Simulation summary

## Ca5Al5Bi (P-6m2)
DFT (r2SCAN) results
lowest E_f (antisite pair): 1.48 eV

## CuGeAsTe (R3m)
r2SCAN+rVV10 results
lowest E_f (antisite pair): 0.48 eV

## cubic Laves phase HfCr2
DFT (r2SCAN) results
lowest E_f (antisite pair): 1.80 eV

## Cu3AsSe3S (Cm)
DFT (r2SCAN) results
lowest E_f (antisite pair): 1.06 eV

## ordered BeTe0.6Se0.4 (I-4m2)
DFT (r2SCAN) results
remark: another defect is cheaper
lowest E_f (antisite pair): 9.66 eV

## Cu10Sb3 (P63/m)
DFT (r2SCAN) results
lowest E_f (antisite pair): 0.96 eV

## SrAl2Si2 (P-3m1)
DFT (r2SCAN) results
lowest E_f (antisite pair): 1.79 eV

## TaGe (Immm)
DFT (r2SCAN) results
lowest E_f (antisite pair): 4.45 eV

## Cd2Ge2As3P (C2)
r2SCAN+rVV10 results
lowest E_f (antisite pair): 1.31 eV

## Cu4FeGe2S7 (C2)
DFT (r2SCAN) results
lowest E_f (antisite pair): 0.20 eV

## BeHfTe (Cmcm)
r2SCAN+rVV10 results
lowest E_f (antisite pair): 4.54 eV

## Gd3Ni6Ga2 (Im-3m)
DFT (r2SCAN) results
lowest E_f (antisite pair): 1.08 eV

## Ni7Pd (Fm-3m)
DFT (r2SCAN) results
lowest E_f (antisite pair): -0.26 eV

## RbMgBO3 (P213)
DFT (r2SCAN) results
remark: another defect is cheaper
lowest E_f (antisite pair): 3.68 eV

## AgHg2InSe4 (Cm)
r2SCAN+rVV10 results
lowest E_f (antisite pair): -0.07 eV

## A15 Nb3Si
DFT (r2SCAN) results
lowest E_f (antisite pair): 0.96 eV